First-principles data

CuAuPt<sub>2</sub> (P6<sub>3</sub>/mmc) by HSE06 → density of states within about 0.4 eV of the Fermi energy 0.363 states/eV per atom